Computed values

With optB86b-vdW, we obtain for a bilayer of GaSe-type Ga2SSe (S-Ga-Ga-Se from the bottom) on ZrS2 midway between AbC AccA and AbC BaaB stacking (site letters run upward, cations lowercase and anions uppercase, layers constrained to equal in-plane lattice constants) (remark: not checked against measurements; sensitive to the choice of valence shells) an energy relative to AbC AccA stacking of 18.67 meV per unit cell and an interlayer separation measured between the facing planes of atoms of 3.141 Å.

With r2SCAN+rVV10, we obtain for a bilayer of GaSe-type GaInS2 (S-Ga-In-S from the bottom) on PtSe2 with its upper layer shifted 7/12 of the cell's long diagonal from AbC CbbC stacking (labels start at the bottom plane, anions in upper case, common lattice imposed by strain, AbC AccA falls at 1/3) (remark: not checked against measurements) an energy relative to AbC AccA stacking of 8.22 meV per unit cell, an interlayer separation measured between the facing planes of atoms of 3.177 Å and an electrostatic potential difference (vacuum above minus vacuum below) of -344.8 mV.

With r2SCAN+rVV10, we obtain for a bilayer of GaSe-type GaInS2 (S-Ga-In-S from the bottom) on SnS2 with its upper layer shifted 5/6 of the cell's long diagonal from AbC CbbC stacking (labels start at the bottom plane, anions in upper case, common lattice imposed by strain, AbC AccA falls at 1/3) (remark: not checked against measurements) an energy relative to AbC AccA stacking of 47.80 meV per unit cell, an interlayer separation measured between the facing planes of atoms of 3.507 Å and an electrostatic potential difference (vacuum above minus vacuum below) of -415.7 mV.